Calculated properties

With r2SCAN meta-GGA, we obtain for the (113) facet of tetragonal TiW7 (P4/mmm, tetragonal) an E_vac − EF of 4.42 eV.

With r2SCAN meta-GGA, we obtain for the (20-1) facet of monoclinic MnAu3Al (P21/m, monoclinic) an E_vac − EF of 4.80 eV.

Calculations on the (10-13) facet of hexagonal AuSi (P63/mmc, hexagonal) with r2SCAN meta-GGA yield an E_vac − EF of 4.91 eV.

Calculations on the (116) facet of tetragonal UIr2Si2 (I4/mmm, tetragonal) with r2SCAN meta-GGA yield an E_vac − EF of 3.93 eV.

Calculations on the (105) facet of tetragonal HoFe2Si2 (I4/mmm, tetragonal) with r2SCAN meta-GGA yield an E_vac − EF of 3.60 eV.

With GGA-PBEsol, we obtain for the (001) facet of orthorhombic Ti2NbSn (Cmcm, orthorhombic) an E_vac − EF of 4.41 eV.

Calculations on the (101) surface of SrCu2Si2 (I4/mmm) with r2SCAN meta-GGA yield an E_vac − EF of 2.30 eV.

With r2SCAN meta-GGA, we obtain for the (411) facet of tetragonal Ba8La (I4/mmm, tetragonal) an E_vac − EF of 2.43 eV.

Calculations on the (10-17) facet of rhombohedral Th2CN (R-3m, rhombohedral) with r2SCAN meta-GGA yield an E_vac − EF of 2.23 eV.

Calculations on the (110) surface of NiZn4 (P213) (no spin) with r2SCAN meta-GGA yield an E_vac − EF of 4.52 eV.

Calculations on the (110) facet of tetragonal Ta2Cr (I4/mmm, tetragonal) with r²SCAN+rVV10 yield an E_vac − EF of 4.79 eV.

With r2SCAN meta-GGA, we obtain for the (131) facet of orthorhombic Cr5Si (Cmmm, orthorhombic) an E_vac − EF of 4.74 eV.

Calculations on the (001) surface of Sc5Rh (C2/m) with GGA-PBEsol yield an E_vac − EF of 3.31 eV.

Calculations on the (010) facet of orthorhombic Ba2Al3Ge (Pmm2, orthorhombic) with r2SCAN meta-GGA yield an E_vac − EF of 2.42 eV.

Calculations on the (11-28) facet of hexagonal Sr4Pd5Zn3 (P-6m2, hexagonal) with r2SCAN meta-GGA yield an E_vac − EF of 3.15 eV.

With r2SCAN meta-GGA, we obtain for the (10-14) facet of rhombohedral Zr2TaC (R-3m, rhombohedral) an E_vac − EF of 3.49 eV.

Calculations on the (201) facet of tetragonal SmNi2Sb2 (P4/nmm, tetragonal) (nonmagnetic calculation) with r²SCAN+rVV10 yield an E_vac − EF of 4.01 eV.

With r2SCAN meta-GGA, we obtain for the (110) facet of tetragonal Hf3TaRu4 (P4/mmm, tetragonal) an E_vac − EF of 4.47 eV.

With r2SCAN meta-GGA, we obtain for the (111) facet of cubic Ru3Sn7 (Im-3m, cubic) an E_vac − EF of 4.32 eV.

Calculations on the (001) facet of tetragonal BaNi2P2 (I4/mmm, tetragonal) (nonmagnetic calculation) with r2SCAN meta-GGA yield an E_vac − EF of 1.55 eV.

With r2SCAN meta-GGA, we obtain for the (221) facet of cubic TiW3 (Fm-3m, cubic) an E_vac − EF of 4.18 eV.

Calculations on the (001) facet of tetragonal Y5GaTe4 (I4/m, tetragonal) with r²SCAN+rVV10 yield an E_vac − EF of 3.17 eV.

With r2SCAN meta-GGA, we obtain for the (11-20) facet of trigonal Mg2Pd3Sb (P-3m1, trigonal) an E_vac − EF of 4.25 eV.

Calculations on the (131) facet of orthorhombic PmHg2Te (Cmcm, orthorhombic) with r²SCAN+rVV10 yield an E_vac − EF of 3.52 eV.

Calculations on the (101) facet of orthorhombic Ti2Ge3 (Cmce, orthorhombic) with r2SCAN meta-GGA yield an E_vac − EF of 4.45 eV.

Calculations on the (100) facet of cubic Mn2Co21B6 (Fm-3m, cubic) with r2SCAN meta-GGA yield an E_vac − EF of 4.26 eV.

With GGA-PBEsol, we obtain for the (131) facet of orthorhombic Pr2Rh2Cu (Cmce, orthorhombic) an E_vac − EF of 3.33 eV.

With r2SCAN meta-GGA, we obtain for the (11-20) surface of Ta2Fe3Ge (P63/mmc) an E_vac − EF of 4.27 eV.

With GGA-PBEsol, we obtain for the (110) surface of Au2HfIn (Fm-3m) an E_vac − EF of 4.64 eV.

Calculations on the (110) facet of tetragonal Na5Ca2 (I4/mmm, tetragonal) with r2SCAN meta-GGA yield an E_vac − EF of 2.73 eV.

With r2SCAN meta-GGA, we obtain for the (0001) surface of ZrTa2C2 (R-3m) an E_vac − EF of 4.96 eV.

Calculations on the (111) surface of PbSi3 (P-4m2) with r2SCAN meta-GGA yield an E_vac − EF of 3.89 eV.